{"formula": "2H-moly disulfide", "case": "C_S-Cl_S complex", "xc": "hybrid DFT (HSE06)", "μ_spin(q = +1) [μB]": 0, "μ_spin(q = 0) [μB]": 1, "μ_spin(q = -1) [μB]": 0}
{"formula": "diamond cubic Si", "sg": "Fd-3m", "case": "In on Si's site next to interstitial Ni", "xc": "hybrid DFT (HSE06)", "μ_spin(q = +1) [μB]": 0, "μ_spin(q = 0) [μB]": 1, "μ_spin(q = -1) [μB]": 0}
{"formula": "4H-SiC", "sg": "P63mc", "case": "As on Si's site next to interstitial H", "xc": "hybrid DFT (HSE06)", "μ_spin(q = +2) [μB]": 0, "μ_spin(q = 0) [μB]": 0}
{"formula": "monoclinic HfO2", "sg": "P21/c", "case": "Ca on Hf's site next to Ti on Hf's site", "xc": "hybrid DFT (HSE06)", "remark": "the host may rearrange around Ca_Hf–Ti_Hf(0)", "μ_spin(q = 0) [μB]": 0}
{"formula": "HfZrO4 (hafnium zirconate)", "sg": "Pc", "case": "La_Zr-Y_Hf complex, alloy with ordered site occupancy", "xc": "hybrid DFT (HSE06)", "remark": "the host may rearrange around La_Zr–Y_Hf(+2)", "μ_spin(q = +2) [μB]": 2}
{"formula": "alpha-Al2O3", "sg": "R-3c", "case": "N on O's site next to a vacancy of Al", "xc": "hybrid DFT (HSE06)", "remark": "N_O–v_Al can rearrange into a lower defect", "μ_spin(q = +4) [μB]": 0, "μ_spin(q = 0) [μB]": 2, "μ_spin(q = -1) [μB]": 1, "μ_spin(q = -3) [μB]": 1}
{"formula": "monoclinic zirconium(IV) oxide", "case": "Cl_O-Si_Zr complex", "xc": "hybrid DFT (HSE06)", "remark": "the host may rearrange around Cl_O–Si_Zr(+3)", "μ_spin(q = +3) [μB]": 0}
{"formula": "beta-trisilicon tetranitride", "case": "C_Si-O_i complex", "xc": "hybrid DFT (HSE06)", "remark": "C_Si–O_i can rearrange into a lower defect", "μ_spin(q = -2) [μB]": 0}